DFT results

Compound & Case & Functional & Remark & Result \\
\hline
bare (001) surface of C54-TiSi$_{2}$ & C atom (bonded to N and 3 C; C-N 1.44 Å, C-C 1.54 Å) of intact adsorbed W(NtBu)2(NMe2)2, areal coverage of 0.64 per square nanometer & RPBE ΔSCF on r2SCAN+rVV10 geometries & not checked against measurements; the thin slab distorts; the surface is metastable, as it has a lower form; partly dissociated, with a bond stretched by over 18%; a bond of the surface opens & core-level C 1s binding-energy shift (relative to C bonded to N and 3 C in gaseous W(NtBu)2(NMe2)2, after adding the adsorbate-free surface's work function) -1.04 eV \\
zinc(II) oxide (ZnO) & complex formed by Ag replacing Zn and a vacant O site, net spin moment: 0 μB for charge +1, 1 μB for charge 0 & DD-r2SCAN & one charge is never the lowest (negative U); from an extrapolated curve; such barriers missed their lab check, and real ones can be far lower & ΔE$_{b}$ for electron capture, q = +1 (classical, from potential energy curves along the configuration coordinate) 0.00 eV; E$_{b}$ (Marcus), electron capture, q = +1 0.00 eV; activation barrier for capture of a hole at charge 0, Marcus model 0.24 eV \\